First-principles data

DFT-r2SCAN run on barium tungsten oxide (Ba3WO6) in R-3, no. 148, (21-34)-oriented surface, outermost layer Ba, subsurface Ba2O6 finished: outward displacement of the outermost Ba atoms relative to the slab centre = -0.09 Å
DFT-r2SCAN run on Sc3GeS2 in Immm, no. 71, (103)-oriented surface, outermost layer Sc3GeS2, subsurface Sc3GeS2 finished: outward displacement of the outermost Sc atoms relative to the slab centre = -0.15 Å, outward displacement of the outermost S atoms relative to the slab centre = 0.02 Å, outward displacement of the outermost Ge atoms relative to the slab centre = 0.23 Å
DFT-r2SCAN run on Ti-Pt-Al compound TiPtAl in P6_3/mmc, no. 194, (10-12)-oriented surface, outermost layer PtAl, subsurface 2 Ti finished: outward displacement of the outermost Al atoms relative to the slab centre = -0.10 Å, outward displacement of the outermost Pt atoms relative to the slab centre = -0.33 Å
DFT-r2SCAN run on indium sulfide (InS) in Pnnm, no. 58, (010)-oriented surface, outermost layer S, subsurface In finished: outward displacement of the outermost S atoms relative to the slab centre = 0.51 Å
DFT-r2SCAN run on lanthanum platinum oxide (LaPtO3) in Pbcm, no. 57, (110)-oriented surface, outermost layer 2 O, subsurface La finished: outward displacement of the outermost O atoms relative to the slab centre = 0.01 Å
r2SCAN+rVV10 run on AgC6F5 in Cmcm, (100) surface, ending in 2 F over 2 C finished: outward displacement of the outermost F atoms relative to the slab centre = 0.02 Å
DFT-r2SCAN run on Ru2PtBa6O12Cl2 in P-3m1, no. 164, (01-11)-oriented surface, outermost layer O, subsurface Ba and BaO2Cl finished: outward displacement of the outermost O atoms relative to the slab centre = 0.08 Å
DFT-r2SCAN run on NiSbF in Pmmn, (010) surface, ending in half a plane of NiSbF over NiSbF finished: outward displacement of the outermost Ni atoms relative to the slab centre = -1.11 Å, outward displacement of the outermost Sb atoms relative to the slab centre = -0.07 Å, outward displacement of the outermost F atoms relative to the slab centre = 0.41 Å
r2SCAN+U run on magnesium nickel oxide (MgNiO3) in R-3, no. 148, (0001)-oriented surface, outermost layer Mg, subsurface 3 O finished: outward displacement of the outermost Mg atoms relative to the slab centre = -1.01 Å
DFT-r2SCAN run on scandium telluride (Sc7Te) in Cmcm, no. 63, (010)-oriented surface, outermost layer 2 Sc, subsurface Sc finished: outward displacement of the outermost Sc atoms relative to the slab centre = -0.04 Å
DFT-r2SCAN run on CuMnFeS4 in P4122, (100) surface, ending in half a plane of S over half a plane of Mn, half a plane of S and Cu2MnFeS4 finished: outward displacement of the outermost S atoms relative to the slab centre = -0.06 Å
DFT-r2SCAN run on lutetium palladium silicide (LuPd2Si2) in I4/mmm, no. 139, (103)-oriented surface, outermost layer Pd, subsurface Si finished: outward displacement of the outermost Pd atoms relative to the slab centre = -0.27 Å